When a surface Cu atom (bonded to H and 8 Cu, and to Si of the adsorbate; 0.1 Å above the adsorbate-free surface's top heavy atom) beside reacted SiH2Cl2 (split into ClH2Si (on Cu) and Cl (on Cu)) on clean Cu(100) surface (coverage 0.99 per nm²) is calculated with RPBE ΔSCF on r²SCAN+rVV10 geometries (remark: its lab check passed, but had no case like this; other products may be lower), the E$_{B}$(Cu 2p3/2) (E$_{F}$ = 0, calibrated to one experimental line) is 933.01 eV and the ΔBE(Cu 2p3/2) vs. the substrate peak is 0.20 eV.